Calculations on a one-layer CuInP2Se6 sheet adopting the CuInP2S6 structure (at -4% biaxial strain, relaxed from a polar start, dipole pointing down) with LDA (remark: the same calculation in r2SCAN+rVV10 missed its lab check; it has no polar well) yield a mobile-cation height above the midplane of 0.001 angstrom.

Calculations on a one-layer CuSbP2S6 sheet adopting the CuInP2S6 structure (relaxed from a polar start, dipole pointing up) with LDA (remark: the same calculation in r2SCAN+rVV10 missed its lab check; another form is lower than the polar one) yield a mobile-cation height above the midplane of 1.342 angstrom.